marcasite-type iron diselenide (space group Pnnm, No. 58) was studied in DFT (PBE), where its ΔH_f equals -0.36 eV/atom. Experiment gives FeSe2 (Pnnm) a formation enthalpy of -108.7 kJ/mol (298 K). Within PET-OMat-S (machine-learned potential), TiMoSi (space group P3m1) is found to have a ΔH_f of -0.05 eV/atom. Ni3In2S2 shandite was studied in DFT (PBE), where its ΔH_f equals -0.42 eV/atom. Within r²SCAN+rVV10, the silver aluminum gallium telluride Ag2AlGaTe4 (space group I-4, No. 82) (remark: doubtful: it includes the strain energy of another functional's geometry) is found to have a ΔH_f of -0.35 eV/atom. ordered Zr0.25Hf0.75C (space group Pmmm, No. 47) was studied in DFT (PBEsol), where its ΔH_f equals -1.01 eV/atom. AlB2-type yttrium diboride (space group P6/mmm, No. 191) was studied in PET-OMAD-S (machine-learned potential), where its ΔH_f equals -0.63 eV/atom. Within DFT (PBE), TiAl2Ru3 intermetallic (space group P4/mmm, No. 123) (remark: doubtful: it includes the strain energy of another functional's geometry) is found to have a ΔH_f of -0.68 eV/atom. In4SbN3 (space group P-43m, No. 215) was studied in DFT-LDA, where its ΔH_f equals 0.17 eV/atom. Within DFT (r2SCAN), the yttrium platinum phosphide YPtP (space group F-43m, No. 216) is found to have a ΔH_f of -1.20 eV/atom. Cu3AlIn2O6 (space group C2/m) was studied in revPBE+D3 (remark: doubtful: it includes the strain energy of another functional's geometry), where its ΔH_f equals -1.35 eV/atom.